First-principles data

When S$_{O}$–Mg$_{Hf}$ in monoclinic hafnium dioxide (P2$_{1}$/c) is calculated with HSE06, the metastable acceptor level (0/-) above E$_{v}$ is 3.11 eV, the metastable acceptor level (0/-) below E$_{c}$ is 2.57 eV, the metastable double acceptor level (-/2-) above E$_{v}$ is 2.08 eV and the metastable double acceptor level (-/2-) below E$_{c}$ is 3.61 eV.